Crystal  Case  Functional  Remark  Result
bond scission CH3CH2OH(a) → CH3CH2O(a) + H(a) on Ru(0001) with an ethylbenzene adlayer of 1.3 molecules/nm²  1.59 nm² cell, PhEt: ethylbenzene  r2SCAN+rVV10//rev-vdW-DF2  not checked against measurements  reaction energy (each species adsorbed separately) -0.74 eV
surface reaction WF3_ads → WF2_ads + F_ads on single-crystal W(110)  -  r2SCAN+rVV10//rev-vdW-DF2  this method puts whole depositions too far uphill  reaction energy (each species adsorbed separately) -0.02 eV
the reaction SiCl2N(CH3)2* → SiClN(CH3)2* + Cl* on Si-terminated TiSi(210) (axes b < c < a)  -  r2SCAN+rVV10//rev-vdW-DF2  not checked against measurements  reaction energy (each species adsorbed separately) -0.17 eV
surface reaction cyclo[C(CHCH)CCHCHCHCH](ads) → cyclo[C(CHCH)CCCHCHCH](ads) + H(ads) on Mo(321)  -  r2SCAN+rVV10//rev-vdW-DF2  not checked against measurements  reaction energy (each species adsorbed separately) -1.05 eV
decomposition of adsorbed Ta(NH2)Br2 to adsorbed Ta(NH2)Br and adsorbed Br on the nitrogen-terminated (10-11) face of ε-TaN  -  optB88-vdW//rev-vdW-DF2  this method puts whole depositions too far uphill  reaction energy (each species adsorbed separately) -0.56 eV
amorphous SiO2 surface bearing 4.1 OH groups per nm²  reaction O-[C3H9Si]* + Hf(OiPr)4 → O-Hf(OiPr)3* + [C3H9Si]OiPr (Hf(OiPr)4 = tetraisopropoxohafnium) at a full inhibitor layer of (dimethylamino)trimethylsilane (bound by SiMe3(NMe2) + H* → SiC3H9* + C2H7N; 2.8 per nm²), A = 1.45 nm² per cell  ωB97M-V//r2SCAN+rVV10  not checked against measurements; one patch of a glass that a learned potential made; the slab has a lower form  reaction energy (from the separated reactants to the adsorbed products) -0.89 eV
surface reaction Mo(OH)Cl(ads) → MoCl(ads) + OH(ads) on Mo/N-terminated β-Mo2N(001)  -  rev-vdW-DF2  this method puts whole depositions too far uphill  reaction energy (each species adsorbed separately) 0.74 eV
a-Si3N4 with 4.3 NH2/nm² and 4.3 NH/nm²  reaction BuCCH → C6H10* (in which the surface's Si-N bond parts; BuCCH = 1-hexyne), A = 1.16 nm² per cell  HSE06-D3(BJ)//r2SCAN+rVV10  not checked against measurements; its edge-sharing tetrahedra may be unusually reactive; one patch of a glass that a learned potential made; the slab has a lower form  reaction energy (from the separated reactants to the adsorbed products) -1.86 eV
decomposition of adsorbed Sc(C2H4)I2 to adsorbed ScI2 and adsorbed C2H4 on Al/Sc-terminated Al3Sc(111)  -  RPBE//rev-vdW-DF2  this method puts whole depositions too far uphill  reaction energy (each species adsorbed separately) 0.03 eV
Cu(111) + 1.1 Cl nm⁻² (terrace)  etch step *Cu + *Cl → CuCl(g) (the Cu is an adatom, and takes Cl from the terrace), surface area of 0.88 nm² per cell  rev-vdW-DF2//r2SCAN+rVV10  not checked against measurements  reaction energy (to the separated products) 2.32 eV; reaction energy (to the adsorbed products, before desorption) -0.08 eV; desorption energy of the gaseous product 2.41 eV
cyclo[CCHCHCHCHCH]_ad + O_ad → cyclo[CCCHCHCHCH]_ad + OH_ad on the (111) surface of Rh  -  RPBE//rev-vdW-DF2  not checked against measurements  reaction energy (each species adsorbed separately) 0.18 eV
the reaction SiH3SiH2* → SiH3* + SiH2* on Si-terminated PtSi(011) (axes b < a < c)  -  r2SCAN+rVV10//rev-vdW-DF2  not checked against measurements  reaction energy (each species adsorbed separately) -0.54 eV
the reaction Al(N(CH3)2)2(EtCp)* → Al(N(CH3)2)2* + (EtCp)* on Al-terminated RuAl(100)  -  r2SCAN+rVV10//rev-vdW-DF2  this method puts whole depositions too far uphill  reaction energy (each species adsorbed separately) 0.28 eV
H atom transfer from adsorbed AlH3Cl to the Al-terminated θ-CuAl2(001) surface, leaving AlH2Cl*  -  r2SCAN+rVV10//rev-vdW-DF2  this method puts whole depositions too far uphill  reaction energy (each species adsorbed separately) 0.36 eV
otherwise bare Si(001)-(2×1)  reaction I* + H* → HI(g) (recombinative desorption) at neighbouring atoms of two dimers in one row (Ge-I and Ge-H), A = 2.36 nm² per surface cell  RPBE//r2SCAN+rVV10  not checked against measurements; a state with two lone dangling bonds may have a lower, spin-polarized form  reaction energy (to the separated products) 1.28 eV
hydrogen-covered silicon (001)-2×1 surface with its in-plane lattice parameter changed by +3.0%  reaction H* + H* → H2(g) (recombinative desorption; both atoms leave one Si atom) with both atoms from the first of two neighbouring top atoms that aren't dimerised (SiH-H and SiH-H), A = 2.51 nm² per surface cell  rev-vdW-DF2//r2SCAN+rVV10  not checked against measurements  reaction energy (to the separated products) 1.59 eV; reaction energy (to the adsorbed products, before desorption) 1.72 eV
porous organosilicate glass (SiCOH) with a CH3:Si ratio of 2:3 (Si27C18O45H54 model)  reaction Si-O + H2 → Si-H + H-O of one molecule with one Si-O bond, single typical site: bond length 1.61 Å, Si under attack with 4 O neighbors, departing O with 2 Si neighbors and a bond angle of 143°  r2SCAN+rVV10  this method missed its lab check on reaction energies; the glass is a bond-switching model  reaction energy (from the free gas and the empty glass, negative if favourable) 1.23 eV
decomposition of P2* to 2 P* on Al-terminated Al3Ti(110)  -  r2SCAN+rVV10//rev-vdW-DF2  not checked against measurements  reaction energy (each species adsorbed separately) 0.23 eV
cleavage of hydrogen from surface-bound CH3OH, with CH3O and H both staying adsorbed, on TaSi2(10-12) terminated by silicon  -  rev-vdW-DF2  not checked against measurements  reaction energy (each species adsorbed separately) -1.14 eV
reaction Co(acac)* → Co(CH3C(O)CHC(CH2)O)* + H* on Si-terminated CoSi2(111)  acac: acetylacetonate  r2SCAN+rVV10//rev-vdW-DF2  this method puts whole depositions too far uphill  reaction energy (each species adsorbed separately) -0.54 eV
HN(CH3)2(ads) → N(CH3)2(ads) + H(ads) on TiN(100) with mixed N/Ti termination  -  RPBE//rev-vdW-DF2  not checked against measurements  reaction energy (each species adsorbed separately) 0.55 eV
reaction CH2C* → CH2* + C* on Sc/Si-terminated ScSi(010) (axes c < a < b)  -  RPBE//rev-vdW-DF2  not checked against measurements; the program warned about an electronic state  reaction energy (each species adsorbed separately) 1.12 eV
surface step Ir(C2H4)(acac)* → Ir(C2H4)* + acac* on the Ir(211) surface  acac: acetylacetonate  RPBE//rev-vdW-DF2  this method puts whole depositions too far uphill  reaction energy (each species adsorbed separately) -0.93 eV
reaction MoCl5* + SiH3* → MoCl4* + SiH3Cl* on the Si-terminated tetragonal MoSi2(112) surface  -  rev-vdW-DF2  this method puts whole depositions too far uphill  reaction energy (each species adsorbed separately) 0.68 eV
CH3CCH(ads) → CH3CC(ads) + H(ads) on IrAl(110) with mixed Al/Ir termination  -  optB88-vdW//rev-vdW-DF2  not checked against measurements  reaction energy (each species adsorbed separately) 0.54 eV
CH2CHCH* decomposition to C2H2* + CH2* on an Si-terminated MnP-type RhSi(011) slab with axes labelled so that b < a < c  -  RPBE//rev-vdW-DF2  not checked against measurements  reaction energy (each species adsorbed separately) 0.73 eV
the reaction AlI* + H* → Al* + HI* on Al/Rh-terminated RhAl(110)  -  rev-vdW-DF2  this method puts whole depositions too far uphill  reaction energy (each species adsorbed separately) 1.85 eV
reaction ZrCl4* + Si* → ZrCl3* + SiCl* on Si-terminated ZrSi2(021) (axes c < a < b)  -  rev-vdW-DF2  this method puts whole depositions too far uphill  reaction energy (each species adsorbed separately) -0.28 eV
amorphous HfO2 surface bearing 6.7 OH groups per nm²  reaction GaMe3 → GaMe2* + Me* (GaMe3 = trimethylgallium), A = 1.19 nm² per cell  optB88-vdW//r2SCAN+rVV10  not checked against measurements; one patch of a glass that a learned potential made  reaction energy (from the separated reactants to the adsorbed products) -0.73 eV
amorphous Al2O3 with 7.2 OH per nm²  reaction W(CO)6 → W(CO)5* + CO at a full inhibitor layer of aniline (bound by aniline + OH* → C6H6N* + H2O; 4.5 per nm²), less one molecule per cell,, 1.11 nm² cell  optB88-vdW//r2SCAN+rVV10  not checked against measurements; one patch of a glass that a learned potential made; the slab has a lower form  reaction energy (from the separated reactants to the adsorbed products) 1.92 eV; reaction energy (from the separated reactants to the separated products) 2.05 eV
reaction Al(CH3)2(Cp)* → Al(CH3)(Cp)* + CH3* on Al/Ni-terminated NiAl(110)  -  optB88-vdW//rev-vdW-DF2  this method puts whole depositions too far uphill  reaction energy (each species adsorbed separately) 0.16 eV
4H-SiC(0001) with bilayer-height steps and H termination away from the reaction site  reaction H(g) + SiH3* → SiH2* + H2(g) (abstraction by a radical) at a surface C atom at a step's edge, neighbouring C atom carrying H, lateral cell area 2.62 nm²  HSE06-D3(BJ)//r2SCAN+rVV10  not checked against measurements  reaction energy (from the separated reactants to the separated products) -0.62 eV; reaction energy (from the separated reactants to the adsorbed products, before desorption) -0.67 eV; desorption energy of the gaseous product 0.04 eV